Q: What does HSE03 give for A15 wolfram(110) (4.4 Å slab) (remark: doubtful: it includes the strain energy of another functional's geometry)?
A: The γ_surf is 3.87 J/m2.
Measurements on W (Im-3m) find a mean surface energy of 2.8 J/m² (solid-vapor surface).